DFT results

Calculations on SiCl3OH* → SiCl2OH* + Cl* on the Si-terminated (10-11) surface of hexagonal MoSi2 with r2SCAN+rVV10//rev-vdW-DF2 (remark: the same calculation in rev-vdW-DF2 missed its lab check) yield a reaction barrier measured from the adsorbed reactant of 1.03 eV and an energy of the activated complex relative to the reactant in the gas phase of 0.46 eV.

Calculations on the reaction N-H* + HfCl4 → N-HfCl3* + HCl at a full inhibitor layer of 2,2,6,6-tetramethyl-3,5-heptanedione (enol) (bound by Hthd + NH2* → C11H19O2* + NH3; 1.7 per nm²), less one molecule per cell, on a-Si3N4 slab terminated by NH2 (4.3 nm⁻²) and NH (4.3 nm⁻²) (1.16 nm² cell) with rev-vdW-DF2//r2SCAN+rVV10 (remark: not checked against measurements; its edge-sharing tetrahedra may be unusually reactive; one patch of a glass that a learned potential made; the reference layer relaxed to a lower form; the slab has a lower form) yield an ETS − E(separated reactants) of -0.51 eV, a surface reaction barrier starting from the adsorbed state of 1.17 eV, a transition-state destabilization by the inhibitor (positive if raised), inhibited minus uninhibited surface at their respective best sites of 0.56 eV, a reaction energy from the separated reactants to the adsorbed products of -0.83 eV and a reaction energy between isolated reactants and isolated products of -0.43 eV.

With rev-vdW-DF2 on r2SCAN+rVV10 geometries, we obtain for the reaction Hf-N + H2O → Hf-OH + H-N of one molecule with one Hf-N bond in non-crystalline Hf2Si2O5N2 (at one 2.08 Å bond picked for a low transition state and for a low product, with the attacked Hf bonded to 3 N and 2 O, and the leaving N to 1 Si and 2 Hf at angles of 97° and 117° to the bond) (remark: barely checked against measurements; a learned potential made the glass; other bonds change too; probably about 0.2 eV too low, to judge by coupled cluster on molecules; the search is unsure in glasses with a metal; includes the molecule's move from another atom, where it may react more easily; the attacked bond doesn't fully break) an activation energy Ea from the lowest-energy pre-reaction state at the bond of 0.12 eV.

Calculations on a Zn atom (bonded to 4 O; 3.80 Å from the defect) at an O vacancy holding one H (charge +1; as H on metal; the missing O was bonded to 4 In; nearest metals In at 2.1 Å, In at 2.2 Å, In at 2.8 Å, Zn at 3.2 Å and In at 3.2 Å) in amorphous In-Zn mixed oxide with a molar In-to-Zn ratio of 1:1 with DFT-r2SCAN (remark: such values missed their lab check; a learned potential made the glass; includes a lasting rearrangement of the glass; the sign means little, as η is near 1) yield a ⁶⁷Zn quadrupole coupling constant (C_Q) of 15.2 MHz and an EFG asymmetry parameter η of 0.95.